Calculated properties

compound; symmetry; functional; reflectance (450 nm) [%]; reflectance (550 nm) [%]; reflectance (633 nm) [%]; reflectance (650 nm) [%]
ScTi2ZnN; No. 123; r2SCAN; 51; 50; 48; 48
RhAu7; No. 225; r2SCAN; 61; 65; 73; 74
AgPtBr2F4; No. 12; r2SCAN; 19; 22; 26; 25
Ce3Ir2B2N3; I4/mmm; r2SCAN; 39; 37; 38; 37
Ba2AuZnGe2; No. 187; r2SCAN; 27; 50; 51; 50
ScGaAl; No. 194; r2SCAN; 52; 49; 55; 56
SrCa5Mg4; No. 123; r2SCAN; 56; 60; 62; 63
Sr2RhCu; No. 160; r2SCAN+rVV10; 47; 45; 45; 45
NiRhAu2; P4mm; r2SCAN; 63; 70; 70; 70
Hf3NbAl2C2; P3m1; r2SCAN; 44; 45; 47; 47
TiNbRu; No. 63; r2SCAN; 61; 62; 61; 60
Ni2PdPtGe2; P4mm; r2SCAN; 48; 53; 53; 53